- hydroxylated (001)-oriented monoclinic HfO₂ surface with 7.6 × 10¹⁴ bridging OH/cm², band of the antisymmetric Hf-O stretch of O bonded to three Hf (mixed with the skeletal bend at Hf bonded to three Cl and three O; the lower in wavenumber of 2 such; one mode per cell) at the reacting site before the step O-H* + O-HfCl3* → (O)2HfCl2* + HCl (earlier: HfCl4 binds at O-H and loses Cl as HCl; one surface proton had also moved), simulation cell of 1.1 nm²: DFT-PBEsol (remark: such values missed their lab check in r2SCAN+rVV10; less sure, as it couples to atoms that were held) harmonic wavenumber 583 cm-1
- RuTi (Pm3̄m), vacancy-mediated migration of tin, Ru-site species + V_Ru pair, chemical-potential range cut off by elemental precipitation or spontaneous vacancies, stability against other compounds not imposed: PBEsol on r²SCAN geometries (remark: the same calculation in r2SCAN missed its lab check; a structure wasn't relaxed in its final electronic state; an upper bound; diffusion in real samples may be far faster) activation energy of diffusion with equilibrium vacancies (Ru-rich) 6.74 eV, activation energy of diffusion with equilibrium vacancies (Ti-rich) 5.23 eV
- bare monoclinic ZrO2(001), etch step PF3(g) → F (on 2 Zr) + PF2 (on 1 O and 1 Zr), with the surface's Zr-O parted (PF3 breaking its P-F bond), 1.07 nm² cell: r²SCAN+rVV10 (remark: the surface is metastable, as it has a lower form) zero-point correction to the activation barrier (from the adsorbed state) -0.01 eV, zero-point correction to the transition-state energy (relative to the separated reactants) 0.01 eV, zero-point correction to the adsorption energy before reaction 0.02 eV, zero-point correction to the reaction energy (from the separated reactants to the product) 0.04 eV
- individual Au adatom at the Pd(111) B-step with triangular microfacets: DFT-PBEsol (remark: the program warned about an electronic state) distance to the nearest Pd atom (at the step's foot) 2.66 Å, Bader charge (at the step's foot) -0.14 e, magnitude of its Hirshfeld spin moment (at the step's foot) 0.00 μB